## aqueous-phase ligand exchange between [TaO(OH)3(H2O)2] and H4SiO4 yielding [Ta(H3SiO4)(OH)4(H2O)] + H2O, ligand, in any protonation state: silicate
DLPNO-CCSD(T)/CBS//B3LYP-D4 plus ωB97M-V/SMD solvation with no outer waters results
remark: not checked against measurements, and ωB97M-V/SMD's mean absolute error on binding constants is 8.1 log units
log_10 K (25 °C): 0.5

## ligand exchange between [VO(O2)(OH)2]⁻ and H2O2 yielding [VO(O2)2(H2O)]⁻ and H2O in aqueous solution, ligand, in any protonation state: peroxide
ωB97M-V/SMD//B3LYP-D4 with 12 explicit outer waters plus a DLPNO-CCSD(T) correction found without them results
remark: not checked against measurements, and ωB97M-V/SMD's mean absolute error on binding constants is 1.8 log units; a large T1 diagnostic
log_10 K (25 °C): 12.3

## [MoO4]²⁻(aq) + H4SiO4(aq) ⇌ [MoO3(H2SiO4)]²⁻(aq) + H2O, ligand, in any protonation state: silicate
r2SCAN-D4/SMD//B3LYP-D4 with 12 explicit outer waters results
remark: not checked against measurements, and ωB97M-V/SMD's mean absolute error on binding constants is 1.8 log units
log_10 K (25 °C): -5.7

## ligand exchange between [MoO3F(H2O)2]⁻ and HF yielding [MoO2F2(OH)(H2O)]⁻ and H2O in aqueous solution
PBE0-D3(BJ)/SMD//B3LYP-D4 with 12 explicit outer waters results
remark: not checked against measurements, and ωB97M-V/SMD's mean absolute error on binding constants is 1.8 log units
log_10 K (25 °C): -0.4

## aqueous-phase ligand exchange between [MoO(OH)3(H2O)] and NH2OH yielding [MoO(NH2OH)(OH)3] + H2O, ligand, in any protonation state: hydroxylamine
ωB97M-V/C-PCM//B3LYP-D4 with no outer waters results
remark: not checked against measurements, and ωB97M-V/SMD's mean absolute error on binding constants is 8.1 log units
log_10 K (25 °C): 6.5

## solution equilibrium [Ge(OH)6]^2- + C4H6O6 <=> [Ge(C4H3O6)(OH)3]^2- + 3 H2O with water as the solvent, ligand, in any protonation state: L-tartrate
ωB97M-V/SMD//B3LYP-D4 with 12 explicit outer waters plus a DLPNO-CCSD(T) correction found without them results
remark: not checked against measurements, and ωB97M-V/SMD's mean absolute error on binding constants is 1.8 log units
log_10 K (25 °C): 21.1

## ligand exchange between [WO2F3(H2O)]⁻ and HF yielding [WOF4(OH)]⁻ and H2O in aqueous solution
LC-ωPBE-D3(BJ)/SMD//B3LYP-D4 with no outer waters results
remark: not checked against measurements, and ωB97M-V/SMD's mean absolute error on binding constants is 8.1 log units
log_10 K (25 °C): 3.7

## binding of NO3⁻ to [NbO(OH)3(H2O)2] in water with uptake of one H⁺ to form [NbO(NO3)(OH)2(H2O)2] and H2O, ligand, in any protonation state: nitrate
r2SCAN-D4/SMD//B3LYP-D4 with no outer waters and a literature proton hydration energy results
remark: not checked against measurements, and ωB97M-V/SMD's mean absolute error on binding constants is 8.1 log units
log_10 K (25 °C): 1.5

## aqueous-phase complexation reaction NbO(OH)3(H2O)2 + C2H4O2 ⇌ NbO(C2H3O2)(OH)2(H2O) + 2 H2O, ligand, in any protonation state: acetate
LC-ωPBE-D3(BJ)/SMD//B3LYP-D4 with no outer waters results
remark: not checked against measurements, and ωB97M-V/SMD's mean absolute error on binding constants is 8.1 log units
log_10 K (25 °C): 3.8

## the aqueous equilibrium [TiF(OH)3(H2O)2] + HF ⇌ [TiF2(OH)2(H2O)2] + H2O
PBE0-D3(BJ)/SMD//B3LYP-D4 with 12 explicit outer waters results
remark: not checked against measurements, and ωB97M-V/SMD's mean absolute error on binding constants is 1.8 log units
log_10 K (25 °C): 7.0

## 1:1 complex formation in water (RuO(O2)(OH)2(H2O) + H2O2 ⇄ RuO(HO2)(O2)(OH)(H2O)2), ligand, in any protonation state: peroxide
PBE0-D3(BJ)/SMD//B3LYP-D4 with 12 explicit outer waters results
remark: not checked against measurements, and ωB97M-V/SMD's mean absolute error on binding constants is 1.8 log units; a ligand is largely a radical, so the oxidation state is only formal
log_10 K (25 °C): 0.9

## ligand exchange between [VOF4(H2O)]⁻ and HF yielding [VF5(OH)]⁻ and H2O in aqueous solution
ωB97M-V/C-PCM//B3LYP-D4 with no outer waters results
remark: not checked against measurements, and ωB97M-V/SMD's mean absolute error on binding constants is 8.1 log units
log_10 K (25 °C): -17.4

## the aqueous equilibrium [SnCl3(OH)(H2O)2] + Cl⁻ + H⁺ ⇌ [SnCl4(H2O)2] + H2O
ωB97M-V/SMD//B3LYP-D4 with no outer waters and a literature proton hydration energy results
remark: not checked against measurements, and ωB97M-V/SMD's mean absolute error on binding constants is 8.1 log units
log_10 K (25 °C): 4.9
Δ_rG° at 25 °C: -28.1 kJ mol⁻¹

## [WO4]2- + H4SiO4 = [WO3(H2SiO4)(H2O)]2- (aqueous), ligand, in any protonation state: silicate
ωB97M-V/SMD//B3LYP-D4 with 12 explicit outer waters results
remark: not checked against measurements, and ωB97M-V/SMD's mean absolute error on binding constants is 1.8 log units
log_10 K (25 °C): -7.2
Δ_rG° at 25 °C: 41.0 kJ mol⁻¹

## aqueous-phase complexation reaction Hf(OH)4(H2O)2 + C5H8O2 ⇌ Hf(C5H7O2)(OH)3(H2O) + 2 H2O, ligand, in any protonation state: acetylacetonate
PBE0-D3(BJ)/SMD//B3LYP-D4 with 12 explicit outer waters results
remark: not checked against measurements, and ωB97M-V/SMD's mean absolute error on binding constants is 1.8 log units
log_10 K (25 °C): 9.8

## the aqueous equilibrium [TaO(OH)3(H2O)2] + H2NSO3⁻ + H⁺ ⇌ [Ta(H2NSO3)(OH)4(H2O)] + H2O, ligand, in any protonation state: sulfamate
ωB97M-V/SMD//B3LYP-D4 with 12 explicit outer waters plus a DLPNO-CCSD(T) correction found without them results
remark: not checked against measurements, and ωB97M-V/SMD's mean absolute error on binding constants is 1.8 log units
log_10 K (25 °C): -2.9

## ligand exchange between [VO2(OH)2]⁻ and C4H6O6 yielding [VO2(C4H4O6)(H2O)]⁻ and H2O in aqueous solution, ligand, in any protonation state: L-tartrate
r2SCAN-D4/SMD//B3LYP-D4 with no outer waters results
remark: not checked against measurements, and ωB97M-V/SMD's mean absolute error on binding constants is 8.1 log units
log_10 K (25 °C): 2.5

## the aqueous equilibrium [Sn(OH)4(H2O)2] + C2H2O4 ⇌ [Sn(C2O4)(OH)2(H2O)2] + 2 H2O, ligand, in any protonation state: oxalate
ωB97M-V/SMD//B3LYP-D4 with 12 explicit outer waters results
remark: not checked against measurements, and ωB97M-V/SMD's mean absolute error on binding constants is 1.8 log units
log_10 K (25 °C): 7.7
Δ_rG° at 25 °C: -44.1 kJ mol⁻¹

## ligand substitution [Hf(OH)2(H2O)6]²⁺ + H4SiO4 ⇄ [Hf(H3SiO4)(OH)(H2O)5]²⁺ + 2 H2O in aqueous medium, ligand, in any protonation state: silicate
r2SCAN-D4/SMD//B3LYP-D4 with 12 explicit outer waters results
remark: not checked against measurements, and ωB97M-V/SMD's mean absolute error on binding constants is 1.8 log units
log_10 K (25 °C): 1.7

## aqueous-phase ligand exchange between [WO2(C2H4NO2)(OH)(H2O)] and C2H5NO2 yielding [WO2(C2H4NO2)(C2H5NO2)(OH)] + H2O, ligand, in any protonation state: glycinate
r2SCAN-D4/SMD//B3LYP-D4 with no outer waters results
remark: not checked against measurements, and ωB97M-V/SMD's mean absolute error on binding constants is 8.1 log units
log_10 K (25 °C): 2.7

## [Ge(OH)6]²⁻(aq) + H2O2(aq) ⇌ [Ge(HO2)(OH)5]²⁻(aq) + H2O, ligand, in any protonation state: peroxide
PBE0-D3(BJ)/SMD//B3LYP-D4 with no outer waters results
remark: not checked against measurements, and ωB97M-V/SMD's mean absolute error on binding constants is 8.1 log units
log_10 K (25 °C): 4.1

## the aqueous equilibrium [MoO3(OH)]⁻ + H2O2 ⇌ [MoO2(O2)(OH)]⁻ + H2O, ligand, in any protonation state: peroxide
ωB97M-V/SMD//B3LYP-D4 with 12 explicit outer waters results
remark: not checked against measurements, and ωB97M-V/SMD's mean absolute error on binding constants is 1.8 log units
log_10 K (25 °C): 3.0
Δ_rG° at 25 °C: -17.1 kJ mol⁻¹

## aqueous-phase ligand exchange between [Sb(OH)3] and C6H6O2 yielding [Sb(C6H4O2)(OH)(H2O)] + H2O, ligand, in any protonation state: catecholate
r2SCAN-D4/SMD//B3LYP-D4 with 12 explicit outer waters results
remark: not checked against measurements, and ωB97M-V/SMD's mean absolute error on binding constants is 1.8 log units
log_10 K (25 °C): 2.2

## 1:1 complex formation in water (NbF4(OH)(H2O) + HF ⇄ NbF5(H2O)2)
ωB97M-V/SMD//B3LYP-D4 with 12 explicit outer waters results
remark: not checked against measurements, and ωB97M-V/SMD's mean absolute error on binding constants is 1.8 log units; a species often fell apart among outer waters
log_10 K (25 °C): 0.4
Δ_rG° at 25 °C: -2.3 kJ mol⁻¹